DFT results

Cr2SnC (R3m, No. 160) by DFT (PBEsol) => DOS within ~0.2 eV of EF 0.881 states/eV per atom, mean Fermi speed 2.406 10⁵ m/s, spin polarization near EF 6.52 %, GH 57.89 GPa, Hill Young's modulus EH 153.5 GPa, elastic constant C11 210.0 GPa